Computed values

tetragonal manganese palladium nitride MnPdN (No. 123) by r2SCAN → density 8.50 g/cm³, energy above competing phases 66 meV/atom, cohesive energy 4.40 eV/atom, states at Fermi level 0.24 per eV per atom
monoclinic sodium iodate (NaIO<sub>3</sub>) (No. 9) by r²SCAN+rVV10 → density 4.28 g/cm³, cohesive energy 3.20 eV/atom [observed: NaIO3 (orthorhombic, Pnma): density = 4.4 g/cm³]
orthorhombic ScFe<sub>6</sub>Co<sub>6</sub> intermetallic (No. 71) by r2SCAN → density 7.63 g/cm³, energy above competing phases 125 meV/atom, cohesive energy 4.75 eV/atom, states at Fermi level 0.68 per eV per atom
cubic thallium technetium bromide Tl<sub>2</sub>TcBr<sub>6</sub> (No. 225) by r2SCAN → density 5.85 g/cm³, energy above competing phases -75 meV/atom, cohesive energy 2.88 eV/atom
hexagonal YPt<sub>2</sub>Al<sub>3</sub> intermetallic (No. 191) by PBE → density 8.74 g/cm³, energy above competing phases 53 meV/atom, cohesive energy 5.26 eV/atom, states at Fermi level 0.42 per eV per atom [observed: YPt2Al3 (YPt2Al3 type, Cmmm): density = 8.93 g/cm³ (single crystal, X-ray density, single-crystal XRD)]
orthorhombic manganese technetium oxide MnTcO<sub>4</sub> (No. 65) by r2SCAN → density 5.95 g/cm³, energy above competing phases 5 meV/atom, cohesive energy 5.31 eV/atom
orthorhombic rhenium cobalt silicide ReCoSi (No. 74) by r2SCAN → density 13.07 g/cm³, cohesive energy 5.90 eV/atom, states at Fermi level 0.501 per eV per atom
CaFe2B2 (I4/mmm) by PBE → density 4.38 g/cm³, cohesive energy 5.11 eV/atom, states at Fermi level 0.60 per eV per atom
monoclinic lithium azide (LiN<sub>3</sub>) (No. 12) by r2SCAN → density 1.90 g/cm³, cohesive energy 4.15 eV/atom [observed: density = 1.83 g/cm³ (monoclinic)]
monoclinic potassium rhodium telluride K<sub>3</sub>Rh<sub>5</sub>Te<sub>10</sub> (No. 12) by r2SCAN → density 5.73 g/cm³, energy above competing phases 14 meV/atom, cohesive energy 3.56 eV/atom, states at Fermi level 0.34 per eV per atom
orthorhombic iron oxide Fe<sub>4</sub>O<sub>5</sub> (No. 63) by r²SCAN+U → density 5.55 g/cm³, energy above competing phases 67 meV/atom
tetragonal rubidium tin chloride RbSn<sub>2</sub>Cl<sub>5</sub> (No. 140) by r²SCAN+rVV10 → density 3.70 g/cm³, energy above competing phases -16 meV/atom, cohesive energy 3.32 eV/atom
trigonal cobalt hydride Co<sub>8</sub>H (No. 164) by r2SCAN → density 9.00 g/cm³, cohesive energy 4.42 eV/atom, states at Fermi level 0.63 per eV per atom
orthorhombic europium iridium silicide EuIr<sub>3</sub>Si<sub>2</sub> (No. 74) by PBE → density 13.09 g/cm³, energy above competing phases -33 meV/atom, cohesive energy 6.36 eV/atom, states at Fermi level 0.96 per eV per atom
AuTaCl7 (C2), no spin by r²SCAN+D4 → density 4.02 g/cm³
monoclinic Pb<sub>3</sub>GeO<sub>5</sub> (No. 4) by PBE → density 7.76 g/cm³, energy above competing phases 5 meV/atom, cohesive energy 4.45 eV/atom
VReCl6 (R3) by r²SCAN+rVV10 → density 4.19 g/cm³, cohesive energy 3.88 eV/atom
orthorhombic HPO<sub>3</sub> (No. 19) by r²SCAN+rVV10 → density 2.48 g/cm³, cohesive energy 4.79 eV/atom [observed: HPO3 (amorphous): density = 2.176 g/cm³ (195 K, gas volumetry)]
buetschliite-type K<sub>2</sub>Mn(SeO<sub>3</sub>)<sub>2</sub> by r2SCAN → density 3.80 g/cm³, cohesive energy 3.97 eV/atom
RhAl2 (I4/mmm) by r2SCAN → density 6.22 g/cm³, cohesive energy 5.04 eV/atom, states at Fermi level 0.263 per eV per atom
rhombohedral lithium hafnium iodide Li<sub>2</sub>HfI<sub>6</sub> (No. 146) by r²SCAN+rVV10 → density 5.19 g/cm³, energy above competing phases 28 meV/atom, cohesive energy 3.25 eV/atom
tetragonal CeFeRh<sub>6</sub> intermetallic (No. 123) by r2SCAN → density 11.27 g/cm³, energy above competing phases 48 meV/atom, cohesive energy 5.50 eV/atom, states at Fermi level 0.64 per eV per atom
monoclinic silver iron oxide AgFe<sub>3</sub>O<sub>6</sub> (No. 12) by r²SCAN+U → density 4.93 g/cm³, energy above competing phases 163 meV/atom
rhombohedral KMg(OH)<sub>3</sub> (No. 146) by r²SCAN+rVV10 → density 2.50 g/cm³, energy above competing phases 54 meV/atom, cohesive energy 3.99 eV/atom
NiSiF6 (R-3, No. 148) by r²SCAN+U → density 3.86 g/cm³, energy above competing phases -25 meV/atom
tetragonal K<sub>2</sub>Cd(N<sub>3</sub>)<sub>4</sub> (No. 82) by r2SCAN → density 2.30 g/cm³, energy above competing phases 259 meV/atom, cohesive energy 3.87 eV/atom
tetragonal ScRu<sub>2</sub>Pd<sub>2</sub>Al<sub>3</sub> intermetallic (No. 115) by r2SCAN → density 7.83 g/cm³, cohesive energy 5.31 eV/atom, states at Fermi level 0.266 per eV per atom
orthorhombic Ba<sub>5</sub>(BO<sub>3</sub>)<sub>3</sub>Br (No. 20) by r2SCAN → density 4.96 g/cm³, energy above competing phases -3 meV/atom, cohesive energy 6.10 eV/atom
orthorhombic potassium barium bismuth phosphide KBa<sub>4</sub>BiP<sub>2</sub> (No. 63) by r²SCAN+rVV10 → density 4.67 g/cm³, cohesive energy 3.47 eV/atom
trigonal Ta<sub>3</sub>SI<sub>4</sub>Br<sub>3</sub> (No. 156) by r²SCAN+D3 → density 7.13 g/cm³, energy above competing phases 38 meV/atom
rhombohedral Si<sub>3</sub>B<sub>4</sub>O<sub>12</sub> (No. 146) by PBE → density 1.03 g/cm³, energy above competing phases 32 meV/atom, cohesive energy 6.54 eV/atom
tetragonal barium monoxide (BaO) (No. 129) by r2SCAN → density 6.21 g/cm³, cohesive energy 5.09 eV/atom [observed: BaO (Fm-3m): density = 5.992 g/cm³; BaO (rock salt, Fm-3m): cohesive energy = 235 kcal/mol]